Calculated properties

At the r²SCAN+D3(BJ)-ATM level, SrAuP (I-4m2) shows a DOS near E_F (about ±0.4 eV) of 0.177 states/eV per atom.